Calculated properties

compound, space group, measured, theory, remark, result
cubic Ca3PSb, Pm-3m, -, HSE06, -, calculated smallest valence-to-conduction band separation at the same k-point 1.22 eV
triclinic O14P4SrV2, P-1, -, r2SCAN+U, -, calculated smallest valence-to-conduction band separation at the same k-point 1.57 eV
hexagonal Mg2Ti3O8 (magnesium titanium oxide), P63mc, -, r2SCAN+U, -, calculated smallest valence-to-conduction band separation at the same k-point 3.44 eV
chalcopyrite CuInSe2, I-42d, "band gap = 0.98 eV (chalcopyrite), band gap = 1.04 eV (chalcopyrite, 300 K)", HSE06, -, calculated smallest valence-to-conduction band separation at the same k-point 0.75 eV; calculated electronic band gap Eg with SOC included 0.67 eV
trigonal Sc2In4O9 (scandium indium oxide), P-3c1, -, HSE06, -, calculated smallest valence-to-conduction band separation at the same k-point 4.19 eV
CaTm2O4, Pnma, -, HSE06, 4f levels left out, calculated smallest valence-to-conduction band separation at the same k-point 5.48 eV; calculated electronic band gap Eg with SOC included 5.46 eV
orthorhombic Ag2GeS4Sr, I222, -, HSE06, -, calculated smallest valence-to-conduction band separation at the same k-point 1.65 eV
monoclinic Cs2Hf2O5 (cesium hafnium oxide), C2/m, -, r2SCAN0, -, calculated smallest valence-to-conduction band separation at the same k-point 6.52 eV; ρ_calc 6.44 g/cm3; energy relative to the most stable decomposition products 48 meV atom⁻¹